Simulation summary

DD-r2SCANH run on ordered Al0.5Ga0.5AsO4 (I-4m2, #119) finished: calculated Eg = 5.7 eV
DFT (r2SCAN) run on Zr2TiHfO8 (C222), on the lattice of Zr2TiGeO8 finished: calculated smallest valence-to-conduction band gap at the same k-point = 3.638 eV
DFT (r2SCAN) run on CsKLi4AsP (Pmm2) finished: lowest optical-branch frequency at the BZ center (negative for an imaginary mode) = 48.86 cm⁻¹
DFT (r2SCAN) run on L12 VRh3, [111] axis strained by +1.5%, remaining dimensions unchanged finished: average nearest-neighbor distance = 2.668 angstrom, smallest first-neighbour distance of rhodium = 2.668 angstrom, first-shell Rh bond distance (max.) = 2.695 angstrom